Computed values

transition-state theory on r2SCAN+rVV10 predicts that the reaction SiHCl* → Si* + HCl(g) (elimination from an adsorbed fragment; the group's Cl leaves with one of its own H atoms) bridging the two atoms of one dimer (Ge and Ge) on otherwise H-covered Si(001)-2×1, with its top layer of Ge (2.36 nm² cell) (remark: not checked against measurements) has a decadic logarithm of the kinetic constant for passing over the barrier, k in s⁻¹, at 400 °C of -5.3, a decadic logarithm of the kinetic constant for passing over the barrier, k in s⁻¹, at 600 °C of -0.9, a decadic logarithm of the kinetic constant for passing over the barrier, k in s⁻¹, at 800 °C of 1.8 and a decadic logarithm of the kinetic constant for passing over the barrier, k in s⁻¹, at 1000 °C of 3.7.
transition-state theory on HSE06-D3(BJ)//r2SCAN+rVV10 predicts that the reaction O-Sn(NMe2)3* + O3 → O-Sn(NMe2)2(NMeCH2-OOOH)* (oxidant's insertion; following O-H* + Sn(NMe2)4 → O-Sn(NMe2)3* + HNMe2; the grafted Sn is bonded to one O of the surface) on α-cristobalite SiO$_2$(101) terminated by 4.9 non-geminal single silanol groups per nm² (1.63 nm² cell) (remark: not checked against measurements; a higher saddle may lie on the way; a lower path may exist; an electron probably moves on adsorption; one determinant describes ozone poorly; the surface has already gained unpaired spins) has a log10(k/s⁻¹) from the adsorbed state at 100 °C of 7.5, a log10(k/s⁻¹) from the adsorbed state at 200 °C of 8.7, a log10(k/s⁻¹) from the adsorbed state at 300 °C of 9.5 and a log10(k/s⁻¹) from the adsorbed state at 400 °C of 10.0.
transition-state theory on r2SCAN+rVV10 predicts that the reaction AsH2* + H* → AsH* + H2(g) (elimination from an adsorbed fragment; the group's H leaves with the other site's H) at two bonded surface atoms (Si-AsH2 and Si-H) on otherwise H-terminated Si(110) (1.25 nm² cell) (remark: not checked against measurements; a spin crossing wasn't calculated) has a barrier-crossing rate constant at 400 °C expressed as log10(k/s⁻¹) of -1.1, a barrier-crossing rate constant at 600 °C expressed as log10(k/s⁻¹) of 2.4, a barrier-crossing rate constant at 800 °C expressed as log10(k/s⁻¹) of 4.6 and a barrier-crossing rate constant at 1000 °C expressed as log10(k/s⁻¹) of 6.1.
transition-state theory on r2SCAN+rVV10 gives the etch step *Hf + *OH + HF(g) + NH3(g) → *Hf-F + H2O(g) + NH3(g) (HF turning OH into H2O, with NH3 as the proton's relay) on aminated monoclinic HfO2(001), with 3.8 bridging NH2 and 3.8 bridging OH per nm² (1.06 nm² cell) (remark: not checked against measurements; the barrier may be largely the molecule's release from another site; the products lie above the transition state; the surface is metastable, as it has a lower form) a log10(k/s⁻¹) from the adsorbed state at 25 °C of 5.0, a log10(k/s⁻¹) from the adsorbed state at 250 °C of 8.2 and a log10(k/s⁻¹) from the adsorbed state at 600 °C of 10.0.
transition-state theory on r2SCAN+rVV10 predicts that the etch step *WF + *F → WF2(g) (the W is an adatom, and takes F from the terrace) on (110) surface of tungsten carrying 0.9 F per nm² on the terrace (1.13 nm² cell) (remark: not checked against measurements; the products lie above the transition state) has a decimal logarithm of the rate constant for surmounting the barrier (s⁻¹) at T = 25 °C of 3.1, a decimal logarithm of the rate constant for surmounting the barrier (s⁻¹) at T = 250 °C of 7.2 and a decimal logarithm of the rate constant for surmounting the barrier (s⁻¹) at T = 600 °C of 9.4.
transition-state theory on r2SCAN+rVV10 gives the reaction BH2* → BH* + H* (decomposition of an adsorbed fragment; the group's H moves to a surface C atom that is bonded to its site) at two bonded surface atoms (Si-BH2 and bare C) on 4H-SiC(11-20) that is otherwise covered with H (1.07 nm² cell) (remark: this method missed its lab check on barriers; other bonds change too; the surface rearranged as it relaxed) a log10 of the rate constant in s⁻¹ from the start of the path at 1100 °C of 6.4, a log10 of the rate constant in s⁻¹ from the start of the path at 1350 °C of 7.4 and a log10 of the rate constant in s⁻¹ from the start of the path at 1600 °C of 8.2.
transition-state theory on ωB97M-V//r2SCAN+rVV10 gives the reaction SiH2Cl* → SiH* + HCl(g) (elimination from an adsorbed fragment; the group's Cl leaves with one of its own H atoms) at the two atoms of one dimer (Ge-SiH2Cl and Ge-H) on otherwise H-covered Ge(001)-2×1 (2.56 nm² cell) (remark: not checked against measurements) a log10 of the rate constant in s⁻¹ from the start of the path at 300 °C of -14.1, a log10 of the rate constant in s⁻¹ from the start of the path at 400 °C of -9.9 and a log10 of the rate constant in s⁻¹ from the start of the path at 500 °C of -6.9.
transition-state theory on RPBE//r2SCAN+rVV10 gives the reaction O-H* + (O)2GaEt* → (O)3Ga* + C2H6 (later ligand exchange; following O-H* + GaEt3 → O-GaEt2* + C2H6 and then O-H* + O-GaEt2* → (O)2GaEt* + C2H6; the grafted Ga is bonded to two O and two OH of the surface) on hydroxylated β-Ga2O3(010), with 5.8 terminal OH and 5.8 bridging OH per nm² (1.37 nm² cell) (remark: r2SCAN+rVV10 missed its lab check on barriers) a decadic logarithm of the kinetic constant for passing over the barrier, k in s⁻¹, at 100 °C of -6.2, a decadic logarithm of the kinetic constant for passing over the barrier, k in s⁻¹, at 200 °C of -2.1, a decadic logarithm of the kinetic constant for passing over the barrier, k in s⁻¹, at 300 °C of 0.5 and a decadic logarithm of the kinetic constant for passing over the barrier, k in s⁻¹, at 400 °C of 2.4.
transition-state theory on RPBE//r2SCAN+rVV10 gives the etch step (*N)2(*NH)SiF + HF(g) + H2O(g) → (*N)2SiF2···*NH2 + H2O(g) (HF adding across the Si-N back bond (to *NH), with H2O as the proton's relay) on (0001)-oriented β-Si$_3$N$_4$ capped with F and NH at respective areal densities of 6.0 and 6.0 per nm² (1.50 nm² cell) (remark: r2SCAN+rVV10 missed its lab check on barriers) a log10(k/s⁻¹) for barrier crossing from the adsorbed state at 25 °C of -21.9 and a log10(k/s⁻¹) for barrier crossing from the adsorbed state at 250 °C of -8.4.